Computed values

compound	space group	method	shear modulus G [GPa]	modulus of elasticity in tension [GPa]	Poisson's coefficient ν	ρ_calc [g/cm³]	bulk modulus under hydrostatic loading [GPa]	A^U
TaNiIr intermetallic	P6_3/mmc, no. 194	DFT (r2SCAN)	108	288	0.33	17.1	290	0.73